amorphous Al2O3 with 7.2 OH per nm², etch step *Al + *OH + HI(g) → *Al-I + H2O(g) (HI turning OH into H2O), 1.11 nm² cell by r2SCAN+rVV10 (remark: one patch of a glass that a learned potential made; other bonds change too; the saddle covers only a later part of the step; the surface is metastable, as it has a lower form) => Al-I separation at the saddle point (bond formed in the reaction) 3.16 angstrom, O-H separation at the saddle point (bond formed in the reaction) 0.98 angstrom, interatomic I-H distance in the activated complex (bond cleaved by the reaction) 2.51 angstrom, interatomic O-Al distance in the activated complex (bond cleaved by the reaction) 1.87 angstrom, ν$_{imag}$ of the transition state (lower bound) 18 cm^-1